Calculated properties

| compound | symmetry | system | functional | remark | result |
|---|---|---|---|---|---|
| O32OsSn12Ti3 | No. 69 | - | r2SCANh | the magnetic order is undecided | largest site-resolved magnetic moment 1.03 μ_B; saturation magnetization 0.04 T |
| CsBiO(SO4) | P-1 | - | r2SCAN meta-GGA | - | formation enthalpy -1.66 eV/atom |
| In2Te4Ti | No. 82 | - | r2SCAN+rVV10 | - | largest site-resolved magnetic moment 1.43 μ_B; saturation magnetization 0.00 T; magnetic energy difference ΔE = E_other − EFM (lowest-energy other order) -25 meV per magnetic atom |
| Ba2CaO3 | No. 164 | - | r2SCAN meta-GGA | - | magnetic moment 0.00 μB/atom |
| Cu3PaSe4 | No. 215 | - | r2SCAN+rVV10 | - | ρ 6.23 g cm⁻³; signed distance to the hull of all other phases (positive above) 297 meV per atom; cohesive energy 4.19 eV/atom |
| KO4Sc3 | No. 166 | - | r2SCAN meta-GGA | - | volume per atom 12.3 Å3/atom |
| Na5InO4 | Pmmn | - | r2SCANh | - | calculated bandgap energy 3.13 eV |
| B4Ga3InO12 | No. 155 | - | r2SCAN+rVV10 | - | magnetic moment 0.00 μB/atom |
| Ge2Pa | No. 63 | - | r2SCAN meta-GGA | - | volume per atom 21.3 Å3/atom |
| RbCr3O5 | C2/m | - | r2SCAN meta-GGA | - | bulk modulus B 124 GPa |
| Ir2NaO12Sr3Ta2 | No. 148 | - | r2SCAN meta-GGA | - | ρ 8.20 g cm⁻³; cohesive energy 6.06 eV/atom; density of states at the Fermi energy 0.284 per eV per atom |
| F4Ge7Se12 | No. 81 | - | G0W0 from r2SCAN | - | calculated G0W0 band gap 3.10 eV |
| InMgSbTe | No. 24 | - | r2SCAN+rVV10 | - | volume per atom 34.4 Å3/atom |
| Co2MgS4 | No. 227 | - | DD-r2SCANH | - | calculated bandgap energy 1.83 eV |
| Na4Ga3Ge3O12(OH) | Cc | - | r2SCAN meta-GGA | - | volume per atom 15.0 Å3/atom |
| Na3NbSe4 | P-421c | - | r2SCAN+rVV10 | - | m*_DOS,e 1.31 m0; hole density-of-states effective mass 1.80 m0; minimum energy separation to the next conduction band for states near the CBM 0.04 eV; lightest principal electron mass 0.99 m0; heaviest principal electron mass 2.09 m0; splitting between the spin-up and spin-down conduction band minima 0.00 eV |
| Mo3O12Sc2 | No. 167 | - | r2SCAN meta-GGA | - | ρ 2.91 g cm⁻³; signed distance to the hull of all other phases (positive above) -65 meV per atom; cohesive energy 6.12 eV/atom |
| hexagonal B2Hf | - | neutral V(B) | r2SCAN meta-GGA | - | vacancy formation energy of the most electronegative element 3.10 eV; total magnetic moment change ΔM upon vacancy formation 0.00 μ_B |
| NiAs-type CoSb(20-21) surface | - | slab: large | r2SCAN meta-GGA | - | hydrogen adsorption energy calculated with the r²SCAN functional -0.52 eV; sulfur adsorption energy calculated with the r²SCAN functional -0.85 eV; E_ads(H) − E_ads(S) (r2SCAN) 0.32 eV |
| BiNiSr2(001) surface | No. 62 | - | DFT (PBEsol) | - | WF 2.44 eV |
| Ba3PbSe4 | No. 221 | - | r2SCAN meta-GGA | - | ion-clamped dielectric constant (r²SCAN) 7.14 |
| KLaOSb2Zn2 | No. 129 | - | r2SCAN+rVV10 | - | bulk modulus B 45 GPa |
| HfAl4C4 | P-3m1 | - | r2SCAN meta-GGA | - | rigidity modulus 135 GPa; E-modulus 328 GPa |
| Na2Pb5Cl12 | C2/m | - | r2SCAN+rVV10 | - | magnetic moment 0.00 μB/atom |
| As4Nd3Se3 | No. 6 | - | r2SCAN+rVV10 | - | formation enthalpy -1.47 eV/atom |
| CuGaO2(100) surface | No. 33 | slab: large | the study of adsorption in HSE06+D4 (starting from r2SCAN's structures) | - | CO adsorption energy (HSE06+D4) -1.10 eV |
| Sr3Sc2O5Te | P4/mmm | - | HSE06 hybrid DFT | - | calculated smallest direct gap 3.36 eV; calculated band gap including spin-orbit coupling 3.09 eV |
| Ge3Ho2Na2SnTe8 | No. 6 | - | r2SCAN+rVV10 | 4f moments left out | magnetic moment 0.00 μB/atom |
| Cl2La4O4Sn | No. 139 | - | r2SCAN+rVV10 | - | largest site-resolved magnetic moment 0.35 μ_B; saturation magnetization 0.00 T; magnetic energy difference ΔE = E_other − EFM (lowest-energy other order) -21 meV per magnetic atom |
| GaLaNi(101) surface | No. 62 | NM calculation | r2SCAN meta-GGA | - | surface energy γ 0.86 J/m2 |
| CsTi3O6 | C2/m | - | r2SCAN meta-GGA | - | bulk modulus B 77 GPa |
| Y23AgAl8O48 | P1 | - | r2SCAN meta-GGA | - | volume per atom 13.0 Å3/atom |